Q: What does r2SCAN-D4//ωB97X-D3(BJ) give for the gas-phase protonolysis WOCl₄ + CH₃CH(CH₃)OH → WO(CH₃CH(CH₃)O)Cl₃ + HCl (remark: the same calculation in ωB97M-V missed its lab check on transition metals' reaction enthalpies)?
A: The enthalpy of reaction at 298 K is -38.7 kJ/mol.

Task: estimate the CCSD(T)//ωB97X-D3(BJ) result for the gas-phase protolysis SiBr2Cl2 + HCl → SiBrCl3 + HBr.
Answer: enthalpy of reaction at 298 K -5.6 kJ/mol

Q: What does r2SCAN-D4//ωB97X-D3(BJ) give for the gas-phase oxidative addition of SiHCl₃ to RhCl₃ to form RhH(SiCl₃)Cl₃ (remark: the same calculation in ωB97M-V missed its lab check on transition metals' reaction enthalpies; a ground state's spin is unsure; a species has a lower, rearranged form; the bond is only partly broken in the product)?
A: The enthalpy of reaction at 298 K is -76.3 kJ/mol.

Task: estimate the PW6B95-D3(BJ)//ωB97X-D3(BJ) result for the gas-phase ligand exchange Sn(N(CH3)2)4 + Zn(C2H5)2 → Sn(N(CH3)2)3(C2H5) + Zn(N(CH3)2)(C2H5) (remark: not checked against measurements).
Answer: enthalpy of reaction at 298 K -20.9 kJ/mol

Task: estimate the ωB97M-V//ωB97X-D3(BJ) result for the gas-phase silylation In(CH3)3 + Si2Cl6 → In(SiCl3)(CH3)2 + SiCl3CH3 (remark: not checked against measurements).
Answer: enthalpy of reaction at 298 K -83.4 kJ/mol, ΔG of reaction at 100 °C and 1 bar -84.2 kJ/mol, ΔG of reaction at 200 °C and 1 bar -84.8 kJ/mol, ΔG of reaction at 300 °C and 1 bar -85.5 kJ/mol and ΔG of reaction at 400 °C and 1 bar -86.2 kJ/mol

Task: estimate the PW6B95-D3(BJ)//ωB97X-D3(BJ) result for the gas-phase abstraction Rh(MeCp)(chd) + Br → Rh(cyclo[CH2CHCHCHCHCH])(MeCp) + HBr (chd: 1,3-cyclohexadiene) (remark: the same calculation in ωB97M-V missed its lab check on transition metals' reaction enthalpies).
Answer: enthalpy of reaction at 298 K -28.2 kJ/mol

Task: estimate the r2SCAN-D4//ωB97X-D3(BJ) result for the abstraction reaction VCl₄ + CH₃ → VCl₃ + CH₃Cl in the gas phase (remark: the same calculation in ωB97M-V missed its lab check on transition metals' reaction enthalpies).
Answer: enthalpy of reaction at 298 K -4.1 kJ/mol

Q: What does r2SCAN-D4//ωB97X-D3(BJ) give for the gas-phase protolysis IrCl(CO)3 + (CH3)3CNH2 → Ir((CH3)3CNH)(CO)3 + HCl (remark: the same calculation in ωB97M-V missed its lab check on transition metals' reaction enthalpies)?
A: The enthalpy of reaction at 298 K is 79.0 kJ/mol.

Q: What does CCSD(T)//ωB97X-D3(BJ) give for the gas-phase ligand exchange CrO2Cl2 + SiH2Cl2 → CrH(O)2Cl + SiHCl3 (remark: not checked against measurements; a species has a lower, rearranged form)?
A: The enthalpy of reaction at 298 K is -9.3 kJ/mol.

Task: estimate the ωB97M-V//ωB97X-D3(BJ) result for the abstraction reaction WO₂Cl₂ + GeH₃ → WO₂Cl + GeH₃Cl in the gas phase (remark: this method missed its lab check on transition metals' reaction enthalpies; strong spin-orbit coupling is left out).
Answer: enthalpy of reaction at 298 K 29.0 kJ/mol, ΔG of reaction at 100 °C and 1 bar 22.2 kJ/mol, ΔG of reaction at 200 °C and 1 bar 20.6 kJ/mol, ΔG of reaction at 300 °C and 1 bar 19.2 kJ/mol and ΔG of reaction at 400 °C and 1 bar 17.8 kJ/mol

Task: estimate the PBE0-D3(BJ)//ωB97X-D3(BJ) result for the gas-phase abstraction Rh(acac)(cod) + CH3 → Rh(cyclo[CH2CH2CHCHCH2CHCHCH])(acac) + CH4 (acac: acetylacetonate, cod: 1,5-cyclooctadiene) (remark: the same calculation in ωB97M-V missed its lab check on transition metals' reaction enthalpies).
Answer: enthalpy of reaction at 298 K -68.5 kJ/mol

Q: What does PBE0-D3(BJ)//ωB97X-D3(BJ) give for the gas-phase ligand exchange Mo((CH3)3CN)2Cl2 + AlH3 → MoH((CH3)3CN)2Cl + AlH2Cl (remark: not checked against measurements)?
A: The enthalpy of reaction at 298 K is -35.0 kJ/mol.

Task: estimate the PW6B95-D3(BJ)//ωB97X-D3(BJ) result for the gas-phase reaction of BCl₃ and Si(CH₃)₃(N(CH₃)₂) yielding BCl₂N(CH₃)₂ and SiCl(CH₃)₃ (remark: not checked against measurements).
Answer: enthalpy of reaction at 298 K -125.6 kJ/mol

Q: What does PBE0-D3(BJ)//ωB97X-D3(BJ) give for gas-phase protolytic ligand exchange between ReF₆ and HN(CH₃)₂ forming Re(N(CH₃)₂)F₅ and HF (remark: the same calculation in ωB97M-V missed its lab check on transition metals' reaction enthalpies; strong spin-orbit coupling is left out)?
A: The enthalpy of reaction at 298 K is -84.2 kJ/mol.

Q: What does CCSD(T)//ωB97X-D3(BJ) give for the gas-phase protolysis Ni(CH2CHCH2)Cp + HBr → NiCpBr + CH3CHCH2 (remark: the same calculation in ωB97M-V missed its lab check on transition metals' reaction enthalpies; a large T1 diagnostic)?
A: The enthalpy of reaction at 298 K is -34.1 kJ/mol.

Q: What does PW6B95-D3(BJ)//ωB97X-D3(BJ) give for the gas-phase protolysis Cu(dmap)2 + HI → Cu(dmap)I + Hdmap (Hdmap: 1-dimethylamino-2-propanol, dmap: 1-dimethylamino-2-propoxide) (remark: the same calculation in ωB97M-V missed its lab check on transition metals' reaction enthalpies)?
A: The enthalpy of reaction at 298 K is -36.1 kJ/mol.

Q: What does ωB97M-V//ωB97X-D3(BJ) give for the gas-phase abstraction Sc(Me-amd)Cp2 + OH → Sc(CH3NC(CH2)NCH3)Cp2 + H2O (Me-amd: N,N'-dimethylacetamidinate) (remark: this method missed its lab check on transition metals' reaction enthalpies)?
A: The enthalpy of reaction at 298 K is -84.9 kJ/mol, the ΔG of reaction at 100 °C and 1 bar is -83.8 kJ/mol, the ΔG of reaction at 200 °C and 1 bar is -84.0 kJ/mol, the ΔG of reaction at 300 °C and 1 bar is -84.4 kJ/mol and the ΔG of reaction at 400 °C and 1 bar is -84.8 kJ/mol.

Q: What does r2SCAN-D4//ωB97X-D3(BJ) give for the gas-phase protolysis SiF4 + HN(CH3)2 → SiF3N(CH3)2 + HF?
A: The enthalpy of reaction at 298 K is 69.1 kJ/mol.

Q: What does r2SCAN-D4//ωB97X-D3(BJ) give for NbI₅ + H₂O₂ → Nb(OOH)I₄ + HI (gas-phase protonolysis) (remark: the same calculation in ωB97M-V missed its lab check on transition metals' reaction enthalpies)?
A: The enthalpy of reaction at 298 K is -45.2 kJ/mol.

Task: estimate the r2SCAN-D4//ωB97X-D3(BJ) result for the ligand-exchange pathway from RhH₂Cl + AlH₃ to RhH₃ + AlH₂Cl in the gas phase (remark: not checked against measurements).
Answer: enthalpy of reaction at 298 K -128.8 kJ/mol

Task: estimate the r2SCAN-D4//ωB97X-D3(BJ) result for the formation of Nb(SiCl₃)(CH₃)₃Cl from Nb(CH₃)₃Cl₂ and SiCl₂ via gas-phase insertion (remark: the same calculation in ωB97M-V missed its lab check on transition metals' reaction enthalpies).
Answer: enthalpy of reaction at 298 K -101.5 kJ/mol

Q: What does PW6B95-D3(BJ)//ωB97X-D3(BJ) give for the gas-phase abstraction step Al(CH₃CH(CH₃)O)(CH₃)₂ + H → Al(CH₃CH(CH₂)O)(CH₃)₂ + H₂?
A: The enthalpy of reaction at 298 K is -5.7 kJ/mol.

Q: What does PBE0-D3(BJ)//ωB97X-D3(BJ) give for the gas-phase ligand exchange InCl3 + SiH(CH3)3 → InHCl2 + SiCl(CH3)3 (remark: not checked against measurements)?
A: The enthalpy of reaction at 298 K is -27.6 kJ/mol.

Task: estimate the ωB97M-V//ωB97X-D3(BJ) result for MoO₂(CH₃O)Cl + CH₃OH → MoO₂(CH₃O)₂ + HCl (gas-phase protonolysis) (remark: this method missed its lab check on transition metals' reaction enthalpies).
Answer: enthalpy of reaction at 298 K 14.8 kJ/mol, ΔG of reaction at 100 °C and 1 bar 23.4 kJ/mol, ΔG of reaction at 200 °C and 1 bar 26.2 kJ/mol, ΔG of reaction at 300 °C and 1 bar 28.9 kJ/mol and ΔG of reaction at 400 °C and 1 bar 31.6 kJ/mol